{"compound": "CdK₂Br₂Cl₂", "space_group": "C2/m, no. 12", "system": "-0.75% biaxial strain in the (001) plane", "method": "DFT-HSE06", "first-shell Br bond distance (max.) [Å]": 2.869, "strain perpendicular to the (001) plane [%]": 0.681}
{"compound": "K3F2Br", "space_group": "Immm", "method": "DFT-r2SCAN", "first-shell Br bond distance (max.) [Å]": 3.474}
{"compound": "InLiNa₂Br₂Cl₄", "space_group": "P1, no. 1", "system": "-1.6% uniaxial strain along [100]", "method": "DFT-r2SCAN", "first-shell Br bond distance (max.) [Å]": 3.081, "mean strain normal to the load axis [%]": 0.450}
{"compound": "ordered BBr₀.₅I₂.₅", "space_group": "Pm, no. 6", "system": "at 4 GPa", "method": "HSE06+D3", "first-shell Br bond distance (max.) [Å]": 1.888, "relative volume change [%]": -30.39}
{"compound": "Ba₂CN₂BrI", "space_group": "Cm, no. 8", "system": "at 6 GPa", "method": "DFT-r2SCAN", "first-shell Br bond distance (max.) [Å]": 3.290, "relative volume change [%]": -15.64}
{"compound": "silver lead bromide AgPbBr₃", "space_group": "Pm, no. 6", "system": "+2.4% biaxial strain in the (001) plane, other dimensions held", "method": "DFT-r2SCAN", "remark": "doubtful: two programs disagree under PBEsol", "first-shell Br bond distance (max.) [Å]": 3.234}